underdense amorphous InGaZnO4 of density 5.24 g/cm³, O atom (bonded to 2 Ga and 1 Zn; 3.61 Å from the defect) at an O vacancy (charge 0; the missing O was bonded to 1 In and 2 Zn; nearest metals In at 1.7 Å, Zn at 1.7 Å, Zn at 2.9 Å, Ga at 3.1 Å and Ga at 3.3 Å) by HSE06 on r²SCAN geometries (remark: such values missed their lab check; a learned potential made the glass) => C_Q (e²qQ/h) of ¹⁷O 5.64 MHz
H2 on CH2CHCH2/Ir(111) at a precoverage of 2.9 CH2CHCH2/nm², 1.03 nm² cell by rev-vdW-DF2 => d_H–H of the adsorbed species 0.76 angstrom
SiF2* → SiF* + F* on the Si-terminated TaSi2(10-12) surface by r²SCAN+rVV10//rev-vdW-DF2 (remark: not checked against measurements) => reaction energy with each species adsorbed separately -0.13 eV
yttrium-doped HfO2 in the polar Pca2_1 phase, Y on 12.5% of cation sites with compensating V_O on 3.12% of O sites, stress-free, one quasi-random Hf28Y4O62 cell, single domain, axis 1 the long one and 3 along the polarization as counted from fluorite by DFT (LDA) (remark: not checked against measurements) => piezoelectric strain constant d33 -1.8 pm/V, piezoelectric strain constant d31 3.6 pm/V, piezoelectric strain constant d32 -3.3 pm/V, piezoelectric strain constant d15 5.7 pm/V, piezoelectric strain constant d24 10.8 pm/V, substrate-clamped piezoelectric response d33,f along c -1.76 pm/V
Ge (Fd-3m) doped with 1.85 at.% substitutional Bi (8.1×10²⁰ cm⁻³), periodic array of neutral dopants, at the undoped r2SCAN lattice, no spin-orbit coupling, conduction band edge taken at L by DFT-r2SCAN (remark: the same calculation in HSE06 missed its lab check; the sampled k-points may miss some valleys) => height of the Fermi level above the valence band top 0.838 eV, blue shift of the absorption edge 0.479 eV, electron Drude effective mass 0.179 m_e, unscreened plasma energy ħω_p 2.50 eV
gas-phase ligand exchange Pt(CH3)2(cod) + BH3 → PtH(CH3)(cod) + BH2CH3, cod: 1,5-cyclooctadiene by r²SCAN-D4//ωB97X-D3(BJ) (remark: not checked against measurements) => singlet TS enthalpy relative to isolated reactants (T = 298 K) -19.6 kJ/mol
Si-terminated ZrSi2(021) surface with an adsorbed CH3C layer (lattice constants c < a < b), 0.92 nm² cell by rev-vdW-DF2 (remark: not checked against measurements; lies above a mixture of thinner and denser layers in rev-vdW-DF2) => integral formation energy per adsorbate at 7.6 nm⁻², CH4(g)/H2(g) references 2.12 eV
clean TiN(100) surface, reaction MoO2Cl2 → MoO2Cl2* (between the inhibitors) at a full inhibitor layer of butyltrihydroxysilane (bound by Si(nBu)(OH)3 → SiC4H11O3* + ½ H2; 5.6 per nm²), less one molecule per cell,, 1.78 nm² cell by rev-vdW-DF2//r²SCAN+rVV10 (remark: not checked against measurements) => energy of the adsorbed products relative to the separated reactants -1.03 eV
BeO (P63mc), I1 stacking fault on (0001), under 2% tensile biaxial strain in the plane by DFT-r2SCAN (remark: not checked against measurements) => fault energy per unit area 49.0 mJ/m²
β-ZrF4(100) surface, reaction Zr* + 4 F* + 4 Al(CH3)3(g) → Zr vacancy + Zr(CH3)4(g) + 4 AlF(CH3)2(g) at a top Zr atom (originally bonded to 6 F), 1.54 nm² cell by ωB97M-V//r²SCAN+rVV10 (remark: r2SCAN+rVV10 missed its lab check on which materials etch) => energy of the overall reaction per atom removed 4.86 eV
wurtzite ZnO with Sn on 4.17% of the cation sites and compensating vacancies on 4.17% of the cation sites, stress-free, one quasi-random Zn44Sn2O48 cell, single domain by DFT-HSE06 (remark: not checked against measurements) => second-order elastic constant C11 187 GPa, second-order elastic constant C12 106 GPa, second-order elastic constant C13 84 GPa, second-order elastic constant C33 143 GPa, second-order elastic constant C44 41 GPa
gaseous Al(CH3)2F by PBE0-D3(BJ) => dipole moment (magnitude) 1.94 D, energy of the highest occupied molecular orbital (HOMO) -7.94 eV, computed HOMO-LUMO gap 7.37 eV, zero-point energy (ZPE) 192.1 kJ/mol, S° at 298 K 341 J/(mol K)
Si3N4 in the amorphous state, one H2 molecule, at one cell's bottleneck, in a ring of 4 Si and 4 N atoms, centred 1.65 Å from the nearest atom of the undisturbed glass, closest contact H to N 1.89 Å, at the transition state by r²SCAN+rVV10 (remark: a learned potential made the glass; for the intact gas, which may also react with the glass) => highest harmonic eigenfrequency of the guest with the glass immobilised 4160 1/cm, 2nd highest harmonic normal-mode frequency of the gas species with the glass network fixed 1470 1/cm, rigid-host harmonic frequency ω of guest mode 3 (in descending order of frequency) 1140 1/cm, ω_harm of the guest (4th highest mode, fixed host) 1010 1/cm, ω_harm of the guest (5th highest mode, fixed host) 740 1/cm
silicon, Cr_i-B_Si associate, charge +1, spin 2, about Cs symmetry, nucleus: Cr with 1 B at 2.23 Å and 9 Si at 2.47 to 2.82 Å, part of the defect and with the most spin by PBEsol on HSE06 geometries => atomic spin population (Voronoi partitioning) 2.848 electrons
cyclo[C(CC)CHCHC(CH)CHCH]* + O* → cyclo[C(C)CHCHC(CC)CHCH]* + OH* on Ru(0001) by r²SCAN+rVV10//rev-vdW-DF2 (remark: not checked against measurements) => reaction energy with each species adsorbed separately 0.58 eV
[Co(C6H4N3)(H2O)5]²⁺ complex in water, octahedral, quintet, ligand bound by 1 ring N; ligand, in any protonation state: benzotriazole by B3LYP-D4/C-PCM with no outer waters (remark: a ligand is largely a radical, so the oxidation state is only formal) => length of the bond between Co and the ring N of the ligand 2.098 angstrom, d_min(Co–OH2) 2.117 angstrom, longest Co–water bond distance 2.137 angstrom
tetragonal lead titanate (P4mm), point defect In_Ti by DFT-r2SCAN => nearest-neighbour In–O distance, charge state -1 2.04 angstrom, In displacement from the ideal lattice site, charge state -1 0.06 angstrom
monoclinic zirconia (P2_1/c), diffusion of interstitial titanium, path: the lowest for long-range travel along one line, charge +4 by DFT-r2SCAN (remark: a rival form or path lies close; it may have changed its form; not checked against measurements) => migration barrier at a hydrostatic volumetric strain of +1.5% 2.126 eV, migration barrier E_m (ε_biaxial = +2%, (001) plane) 2.065 eV, E_m under [100] uniaxial stress at +1% strain 2.211 eV
amorphous In-Ga-Zn oxide (In:Ga:Zn = 3:1:1), In atom (bonded to 6 O at 2.11 to 2.39 Å), defect-free, quenched sample 4 by r²SCAN with semicore states (remark: such values missed their lab check, which had only other elements; a learned potential made the glass) => QCC C_Q for In-115 258 MHz
gas-phase protolysis Cu(Me-amd) + HCl → CuCl + HMe-amd, HMe-amd: N,N'-dimethylacetamidine, Me-amd: N,N'-dimethylacetamidinate by ωB97X-D3(BJ) => Cu–N bond distance (reacting bond, first reactant) 2.03 angstrom, Cu–N Mayer bond order in the first reactant (reacting bond) 0.94, Hirshfeld partial charge on the Cu atom of the first reactant 0.38 e, separation between the H and Cl atoms of the second reactant's reacting bond 1.28 angstrom, MBO(H–Cl) for the reacting bond in the second reactant 0.99
non-crystalline In-Zn oxide of metal composition In:Zn = 1:3, Zn atom (bonded to 3 O; to 4 O without the defect; 1.78 Å from the defect) at an O vacancy (charge 0; the missing O was bonded to 1 In and 3 Zn; nearest metals Zn at 1.8 Å, Zn at 1.8 Å, Zn at 1.8 Å, In at 2.2 Å and Zn at 3.1 Å) by HSE06 on r²SCAN geometries (remark: such values missed their lab check; a learned potential made the glass; includes a lasting rearrangement of the glass) => ⁶⁷Zn NQCC (C_Q) 15.7 MHz
antipolar orthorhombic (Pbca) HfO2 with La on 6.25% of the cation sites, Ce on 3.12% of the cation sites and compensating vacancies on 1.56% of the O sites, stress-free, one quasi-random Hf29La2CeO63 cell by DFT-PBEsol (remark: not checked against measurements) => energy referenced to the polar Pca21 structure -8.0 meV per formula unit
N-terminated rock-salt TaN(111) / bcc Mo(110) junction, listed from the bottom up, matched at 5:6 surface cells, strained by up to 0.7%, each crystal's close-packed rows turned from the last one's by 19° by LAK + Landauer transport (remark: the same calculation in r2SCAN missed its lab check on sharp joins of pure metals; an idealized interface) => ASR (area-specific resistance) 1.91 fΩ m², mean electron reflection probability 1 − ⟨T⟩, incident from the bottom TaN lead 77.5 %, mean electron reflectance for downward incidence from the upper Mo 66.2 %, Landauer–Büttiker conductance per unit area 0.3772 ×10¹⁵ S/m²
aqueous-phase Ge-O bond scission by HCl in the SiGe oxide model cluster Ge(OH)3-OSi(OH)3, 3 further explicit waters, etchant at 1 mol/L, its parts already together, an alternative to the lowest path found, associative path by PBE0-D3(BJ)/SMD//B3LYP-D4 (remark: this method missed its lab check) => free energy of activation ΔG_act (25 °C, max. rise from reactants or any prior minimum) 31.2 kJ/mol